Crystal	Symmetry	System	Method	Remark	Result
ordered W0.25Mo0.75SSe	P3m1	(0001) biaxial strain, ε = -1%	PBE+D3(BJ)	-	mh* (harmonic average over directions) 1.014 m_e; total energy per atom referenced to zero strain 3.185 meV/atom; average in-plane stress (tensile positive) -2.643 GPa
ordered CdTe0.5Se0.5	Cm	under uniaxial strain of +3% in the [010] direction, other dimensions fixed	DFT (PBE)	-	mh* (harmonic average over directions) 0.132 m_e; total energy per atom referenced to zero strain 4.943 meV/atom; uniaxial tensile stress (negative in compression) 1.700 GPa
PbAl2SnO6	I-42m	-	DFT (PBEsol)	doubtful	mh* (harmonic average over directions) 0.754 m_e
YGa2Al3N6	P3m1	under biaxial strain of +3% in the (11-20) plane, other dimensions fixed	DFT (PBE)	-	mh* (harmonic average over directions) 0.508 m_e; total energy per atom referenced to zero strain 25.00 meV/atom; average in-plane stress (tensile positive) 10.47 GPa
ordered Ge0.125Si0.875C	P3m1	-	GFN1-xTB (tight binding)	-	mh* (harmonic average over directions) 1.042 m_e; Hill shear modulus 131.3 GPa; Young's modulus (Voigt–Reuss–Hill average) 323.1 GPa; elastic stiffness constant C11 389.4 GPa; elastic stiffness constant C12 121.8 GPa
ordered Ge0.5Si0.5O2	P2_1	-	DFT (PBE)	doubtful	mh* (harmonic average over directions) 2.916 m_e
BiSbTe3	-	sheet	TPSS	-	mh* (harmonic average over directions) 0.506 m_e
HfGeSi4N8	R3m	(10-10) biaxial strain, ε = -3%	DFT-LDA	-	mh* (harmonic average over directions) 0.823 m_e; total energy per atom referenced to zero strain 32.73 meV/atom; average in-plane stress (tensile positive) -19.52 GPa
ordered WS1.25Se0.75	P3m1	(0001) biaxial strain, ε = -1%	DFT-LDA	-	mh* (harmonic average over directions) 0.811 m_e
RbPbI2Br	P4/mmm	-	r2SCAN meta-GGA	-	mh* (harmonic average over directions) 0.140 m_e
YSc2In2N5	R3m	under uniaxial strain of +0.75% in the [11-20] direction	DFT (PBE)	-	mh* (harmonic average over directions) 0.416 m_e
Pb2CaMoO6	Fm-3m	-	DFT (PBEsol)	doubtful	mh* (harmonic average over directions) 1.876 m_e
WS2	-	sheet	DFT (PBEsol)	-	mh* (harmonic average over directions) 0.404 m_e
HfPtS4	P2/m	-	r2SCAN meta-GGA	-	mh* (harmonic average over directions) 0.585 m_e
ZrSi5C6	P31m	-	DFT (PBE)	-	mh* (harmonic average over directions) 1.100 m_e; Hill shear modulus 124.7 GPa; Young's modulus (Voigt–Reuss–Hill average) 308.9 GPa; elastic stiffness constant C11 373.7 GPa; elastic stiffness constant C12 136.6 GPa
rhombohedral SbI3	R-3	-	GLLB-SC	-	mh* (harmonic average over directions) 3.327 m_e
ScGe2SbTe5	P3m1	(0001) biaxial strain, ε = +0.75%	DFT (PBE)	-	mh* (harmonic average over directions) 0.132 m_e
ordered Sc0.4In0.2Al0.4N	I4/mmm	under uniaxial strain of +1% in the [001] direction	DFT (PBEsol)	doubtful	mh* (harmonic average over directions) 0.321 m_e
ordered MoS0.75Te1.25	Cm	under uniaxial strain of -1.2% in the [010] direction	rVV10	-	mh* (harmonic average over directions) 1.356 m_e; total energy per atom referenced to zero strain 1.485 meV/atom; uniaxial tensile stress (negative in compression) -1.659 GPa
SnSi5Ge6	C2	+3% uniaxial strain along [010], other dimensions held	DFT (PBE)	doubtful: the gap is so narrow that the bands may be inverted	mh* (harmonic average over directions) 0.071 m_e
ordered Mg0.25Zn0.75S0.5Se0.5	P3m1	at 4 gigapascals	GLLB-SC	-	mh* (harmonic average over directions) 0.406 m_e
Sc2PbZrO6	Pmn2_1	-	r²SCAN+rVV10	-	mh* (harmonic average over directions) 1.918 m_e
PbSb2O6	R-3m	-	DFT (PBEsol)	doubtful	mh* (harmonic average over directions) 2.818 m_e
GaBN2	P3m1	-	DFT (PBEsol)	-	mh* (harmonic average over directions) 0.710 m_e; Hill shear modulus 137.6 GPa; Young's modulus (Voigt–Reuss–Hill average) 347.9 GPa; elastic stiffness constant C11 399.2 GPa; elastic stiffness constant C12 162.8 GPa